We ran HSE06 on the (100) surface plane of Na4InBr5 [I4/m, #87] (14.4 Å film) and found that its mean distance to the nearest neighbour is 2.930 Å, its distance between the film's outermost nuclei is 13.24 Å and its shortest distance between two atoms is 2.812 Å.

When the (001) surface plane of Ni3In4 [C2/m, #12] (4.9 Å film) is calculated with r2SCAN, the mean distance to the nearest neighbour is 2.542 Å, the distance between the film's outermost nuclei is 2.977 Å and the shortest distance between two atoms is 2.498 Å.

When the (11-20) surface of YbHgSn [P63mc] (9.6 Å film) is calculated with PBEsol, the mean distance to the nearest neighbour is 2.977 Å, the distance between the film's outermost nuclei is 7.723 Å and the shortest distance between two atoms is 2.794 Å.

We ran r2SCAN on the (110) surface of Pt4PdNi5 [P4/mmm] (7.6 Å film) and found that its mean distance to the nearest neighbour is 2.563 Å, its distance between the film's outermost nuclei is 5.814 Å and its shortest distance between two atoms is 2.532 Å.

When the (001) surface plane of ZrGe3 [Cmcm, #63] (7.6 Å film) is calculated with r2SCAN, the mean distance to the nearest neighbour is 2.560 Å, the distance between the film's outermost nuclei is 5.839 Å and the shortest distance between two atoms is 2.466 Å.

When the (110) surface of RuIr [I41/amd] (6.7 Å film) is calculated with r2SCAN, the mean distance to the nearest neighbour is 2.584 Å, the distance between the film's outermost nuclei is 5.152 Å and the shortest distance between two atoms is 2.565 Å.

We ran HSE06 on the (11-20) surface plane of Na3LaCl6 [R-3, #148] (7.0 Å film) and found that its mean distance to the nearest neighbour is 2.714 Å, its distance between the film's outermost nuclei is 5.157 Å and its shortest distance between two atoms is 2.672 Å.

We ran r2SCAN on the (110) surface plane of Heusler TiPd2Al (19.7 Å film) and found that its mean distance to the nearest neighbour is 2.647 Å, its distance between the film's outermost nuclei is 17.63 Å and its shortest distance between two atoms is 2.565 Å.